{"compound": "tetragonal molybdenum disilicide", "space_group": "No. 139", "system": "freestanding (001) thin film (t = 1.17 nm), 9-atomic-layer slab, Si-terminated on both sides, unrelaxed spacing of 1.29 Å to the subsurface Mo layer, ordered H adlayer of 9.7 atoms/nm² on the top surface", "method": "RPBE on rescaled r2SCAN geometries", "remark": "this method missed its lab check on elements' work functions", "work function (mean of the top and bottom faces) [eV]": 4.58}
{"compound": "adsorbate layer of Al(CH3) on Al3Ti(110) with Al termination", "system": "cell cross-section 1.4 nm^2", "method": "rev-vdW-DF2", "remark": "at best metastable in rev-vdW-DF2", "work function (12.1 per nm²) [eV]": 3.99, "work function (12.9 per nm²) [eV]": 4.24, "mean Bader charge per adsorbate (12.9 per nm²) [e]": -0.08}